Calculations on Al5Ni3Co2 in C2/m, monoclinic with r²SCAN yield a lattice constant a of 12.19 Å, a lattice constant b of 4.005 Å, a lattice constant c of 4.942 Å, a density of 6.157 g/cm³, a mean distance to the nearest neighbour of 2.438 Å and a β of the conventional cell of 106.6 °.

With r²SCAN, we obtain for Zn substituting for Pd in NbRh2Pd in P4/mmm (1 in 8) a lattice constant a of 3.952 Å, a lattice constant c of 3.767 Å, a mean distance from the doped site to its 12 nearest neighbours of 2.744 Å and a change in volume per atom of -0.182 %.

With r²SCAN, we obtain for V5Nb5Ta2 in P2/m, monoclinic a lattice constant a of 5.594 Å, a lattice constant b of 4.398 Å, a lattice constant c of 7.890 Å, a density of 9.250 g/cm³, a mean distance to the nearest neighbour of 2.706 Å and a β of the conventional cell of 90.63 °.

With r²SCAN, we obtain for a beryllium substitutional on cobalt in dicobalt boride in I4/mcm, tetragonal (1 in every 16 substituted) a lattice constant a of 4.927 Å, a lattice constant c of 4.186 Å, a mean distance from the doped site to its 15 nearest neighbours of 2.428 Å and a change in volume per atom of -1.510 %.

With r²SCAN, we obtain for a silver substitutional on molybdenum in molybdenum diphosphide in Cmc2_1, orthorhombic (25% Ag doping) a lattice constant a of 3.186 Å, a lattice constant b of 11.44 Å, a lattice constant c of 5.154 Å, a mean distance from the doped site to its 7 nearest neighbours of 2.728 Å and a change in volume per atom of 6.028 %.

Calculations on a carbon substitutional on sulfur (site 2 of 3) in wurtzite-stannite CdCu2SiS4 (1 in every 16 substituted) with r²SCAN yield a lattice constant a of 7.430 Å, a lattice constant b of 6.480 Å, a lattice constant c of 6.218 Å, a mean distance from the doped site to its 4 nearest neighbours of 1.959 Å and a change in volume per atom of -2.092 %.

With HSE, we obtain for Sn substituting for Bi in MnBiNbO5 in P1 (1 in 4) a lattice constant a of 5.403 Å, a lattice constant b of 7.200 Å, a lattice constant c of 7.318 Å, a mean distance from the doped site to its 5 nearest neighbours of 2.388 Å and a change in volume per atom of -0.216 %.

Calculations on As substituting for S (site 2 of 4) in MgZn3S2Se2 in P3m1 (1 in 12) with r²SCAN yield a lattice constant a of 3.961 Å, a lattice constant c of 25.94 Å, a mean distance from the doped site to its 4 nearest neighbours of 2.412 Å and a change in volume per atom of 0.553 %.

With GGA-PBEsol, we obtain for manganese in Pm-3n, cubic a lattice constant a of 4.366 Å, a density of 8.768 g/cm³, a mean distance to the nearest neighbour of 2.247 Å and a shortest distance between two atoms of 2.183 Å. Measurements on Mn (cubic allotrope) find a density of 7.26 g/cm³.

With r²SCAN, we obtain for Ga2Mo3VC2 in P3m1, trigonal a lattice constant a of 3.017 Å, a lattice constant c of 13.04 Å, a density of 8.114 g/cm³, a mean distance to the nearest neighbour of 2.242 Å and a shortest distance between two atoms of 2.026 Å.

Calculations on an arsenic substitutional on tellurium (site 1 of 2) in Al2Cu2STe3 in C2, monoclinic (1 in every 12 substituted) with r²SCAN yield a lattice constant a of 12.86 Å, a lattice constant b of 5.830 Å, a lattice constant c of 5.824 Å, a mean distance from the doped site to its 4 nearest neighbours of 2.410 Å and a change in volume per atom of -1.441 %.

With r²SCAN, we obtain for a gold substitutional on palladium (site 2 of 2) in AgPd4Ti3 in Pmma, orthorhombic (1 in every 16 substituted) a lattice constant a of 9.159 Å, a lattice constant b of 5.690 Å, a lattice constant c of 4.775 Å, a mean distance from the doped site to its 12 nearest neighbours of 2.827 Å and a change in volume per atom of 0.525 %.

Calculations on a manganese substitutional on cadmium (site 1 of 2) in CdBeMg2S4 in R3m, rhombohedral (1 in every 6 substituted) with r²SCAN yield a lattice constant a of 3.880 Å, a lattice constant c of 77.50 Å, a mean distance from the doped site to its 4 nearest neighbours of 2.380 Å and a change in volume per atom of -0.753 %.

With GGA-PBEsol, we obtain for Sb substituting for Bi in CsRb2BiF6 in R3 (1 in 4) a lattice constant a of 6.872 Å, a lattice constant c of 16.93 Å, a mean distance from the doped site to its 6 nearest neighbours of 2.204 Å and a change in volume per atom of -1.304 %.

With r²SCAN, we obtain for NiCoTaSi3 in R3m, rhombohedral a lattice constant a of 3.858 Å, a lattice constant c of 19.38 Å, a density of 7.634 g/cm³, a mean distance to the nearest neighbour of 2.341 Å and a shortest distance between two atoms of 2.301 Å.

With r²SCAN, we obtain for Al5GaP4As2 in P3m1, trigonal a lattice constant a of 3.920 Å and a lattice constant c of 19.19 Å.